At the r2SCAN+rVV10 with HSE06 band edges level, the BiClTe/MoTe<sub>2</sub> vdW heterojunction shows a conduction band offset ΔE<sub>c</sub> (positive if lower in the bottom layer) of -0.736 eV.